First-principles data

Task: estimate the r²SCAN result for orthorhombic La4NP2Bi (space group Cmcm, orthorhombic).
Answer: density of states within about 0.4 eV of the Fermi level 0.171 states/eV per atom

Task: estimate the r²SCAN result for a neutral Cl interstitial in CsRbK2Cl4 (space group P2/m) (32-atom cell).
Answer: computed widest gap near the Fermi level 3.907 eV and computed gap between filled and empty levels 1.109 eV

Task: estimate the r²SCAN+D3(BJ) result for a 2D sheet of monoclinic ZrSn4S2Se8 (space group Cm, monoclinic) (2 layers thick).
Answer: cleavage energy 0.3 J/m2

Task: estimate the r²SCAN+rVV10 result for monoclinic Mo4S2Te3Se3 (space group Pm, monoclinic).
Answer: hole mass (harmonic mean over directions) 1.141 m_e, shear modulus (Hill average) 34.11 GPa, Young's modulus (Hill average) 82.71 GPa, energy of mixing from Mo2STe3 and Mo2SSe3 in the Pmn21 structure 17.61 meV/atom and Poisson's ratio (Hill average) 0.212

Q: What does GGA-PBEsol give for monoclinic Ba8Au2P(100) (space group C2/m, monoclinic) (19.9-Å-thick slab)?
A: The work function is 2.4 eV.

Q: What does HISS give for Sn(Hf) in ferroelectric orthorhombic hafnium oxide (1 of 8 replaced)?
A: The computed widest gap near the Fermi level is 6.684 eV and the computed gap between filled and empty levels is 6.684 eV.
In the lab, undoped HfO2 (phase not stated) shows a band gap of 5.8 eV.

Q: What does PET-OMAD-S (machine-learned potential) give for tetragonal MgHgTe2 (space group I-42d, tetragonal)?
A: The volume is 34 Å³/atom.

Q: What does HSE give for rhombohedral In5Te2Se2S(11-20) (space group R3m, rhombohedral) (8.3-Å-thick slab) (remark: doubtful: it includes the strain energy of another functional's geometry)?
A: The surface energy is 0.1 J/m2.

Task: estimate the HSE06+D3(BJ) result for Mg(V) in hexagonal V2Cl3Br3 (space group P-62m, hexagonal) (1 of 6 replaced).
Answer: net spin moment of the cell 9 μB and largest spin moment on one atom 1.919 μB

Task: estimate the r²SCAN+rVV10 result for Nb(Si) in wurtz-stannite Cu2CdSiS4 (1 of 4 replaced).
Answer: net spin moment of the cell 1 μB and largest spin moment on one atom 0.526 μB

Q: What does r²SCAN give for neutral V(La) (next to 7 Sn) in orthorhombic La4AlSn3 (space group Pmm2, orthorhombic) (32-atom simulation cell)?
A: The mean outward shift of the defect site's first shell of neighbours is -0.006 Å and the largest shift of a host atom is 0.098 Å.

Task: estimate the GGA-PBEsol result for the (11-20) surface of FeCoPt (space group P-6m2) (6.1 Å film).
Answer: surface energy 2.2 J/m2

Task: estimate the rVV10 result for Br(S) (site 3 of 6) in trigonal Sn2S3Te (space group P3m1, trigonal) (1 of 18 replaced).
Answer: substitution energy -0.3 eV

Task: estimate the r²SCAN result for triclinic Pd7Cu4In (space group P-1, triclinic).
Answer: energy of formation -0.2 eV/atom

Task: estimate the GGA-PBEsol result for the (110) surface of IrPdSi2 (space group Pmc21) (9.0 Å film).
Answer: computed band gap 0.0 eV

Task: estimate the MACE-MPA-0+D3(BJ) (machine-learned potential) result for neutral V(S) (site 1 of 3) in hexagonal Gd3CuSnS7 (space group P63, hexagonal) (24-atom supercell, referenced to the pure elements).
Answer: defect formation energy 2.0 eV